Simulation summary

[DFT (r2SCAN)] Sn3Ge7Si2 in Cm, +2% biaxial strain in the (010) plane, other dimensions held: nearest-neighbor distance averaged over all atoms = 2.522 Å, shortest Ge–X distance (X in the first shell) = 2.439 Å, maximum first-shell Ge–neighbour separation r_max = 2.703 Å
[DFT (r2SCAN)] Ni2Ge2TeSe in P2_1, monoclinic, at the lattice parameters of Pt2Ge2TeSe: nearest-neighbor distance averaged over all atoms = 2.540 Å, mean bond length between the Ni site and its 6 nearest neighbours = 2.568 Å